C₁₁H₈FNO in P1̄, #2 was studied in r2SCAN + spin-orbit coupling, where its spin-orbit-induced spin splitting in the valence band equals 0.00 meV, its VB spin-splitting coefficient α equals 0.00 eV Å, its spin-orbit-induced spin splitting in the conduction band equals 0.00 meV and its linear spin-splitting coefficient of the conduction band equals 0.00 eV Å. YZr₂Co₉ intermetallic in R3̄m, #166 was studied in r²SCAN, where its mean atoms-in-molecules (AIM) charge on Y equals 1.64 e, its mean atoms-in-molecules (AIM) charge on Zr equals 1.45 e and its mean atoms-in-molecules (AIM) charge on Co equals -0.50 e. Within r²SCAN, sodium americium sulfide (NaAmS₂) in R3̄m, #166 is found to have a mean atoms-in-molecules (AIM) charge on Na of 0.87 e, a mean atoms-in-molecules (AIM) charge on Am of 1.74 e and a mean atoms-in-molecules (AIM) charge on S of -1.30 e. francium lanthanum fluoride (Fr₃LaF₆) in C2/m, #12 was studied in r²SCAN, where its La 5d electron count per atom (filled states) equals 1.0, its occupied La 5d band center relative to the valence band maximum equals -1.34 eV, its La 4f electron count per atom (filled states) equals 0.2, its occupied La 4f band center relative to the valence band maximum equals -0.62 eV, its F 2p electron count per atom (filled states) equals 5.7 and its occupied F 2p band center relative to the valence band maximum equals -0.82 eV. Within r²SCAN, Ti6Sn2Si in P-62m is found to have a density of states at the Fermi energy of 0.50 per eV per atom. neodymium ruthenium silicide (NdRuSi₂) in P2₁/m, #11 was studied in r²SCAN, where its ratio of absorption cross-section to particle volume for a small sphere suspended in water at wavelengths of 400 to 700 nm equals 13 μm²/μm³ and its ratio of absorption cross-section to particle volume for a small sphere suspended in water at wavelengths of 700 to 1350 nm equals 6.9 μm²/μm³. Within r²SCAN, MgCu₃Zn₉ intermetallic in C2/m, #12 is found to have an imaginary dielectric function ε2 (interband only) at 3 eV of 11 and an imaginary dielectric function ε2 (interband only) at 5 eV of 3.6. Within r2SCAN+rVV10, FrTbZnSe3 in Cmcm is found to have an electron effective mass along a of 0.28 m_0, an effective electron mass in the c direction of 0.63 m_0 and an electron mass parallel to the b-axis of 1.1 m_0. Within r²SCAN, AgZnGa6 in C2/m is found to have a formation energy from the elements of 0.09 eV/atom. Within r²SCAN, scandium manganese cobalt phosphide (ScMnCoP₂) in I4̄m2, #119 is found to have an imaginary dielectric function ε2 (interband only) at 3 eV of 14 and an imaginary dielectric function ε2 (interband only) at 5 eV of 11. Within r²SCAN, zirconium bismuth phosphide (Zr₆Bi₂P) in P6̄2m, #189 is found to have a P 3p electron count per atom (filled states) of 3.6 and a P 3p-band center vs. EF (occupied states) of -4.49 eV. Mg2Ga3CrS8 in R-3m was studied in r²SCAN, where its average volume per atom equals 19.3 Å³ per atom.